Calculated properties

trigonal K6HgO2 (#162) / r2SCAN+rVV10 / quadrupole coupling size (O): 0.213 MHz / highest NQR line (O): 0.064 MHz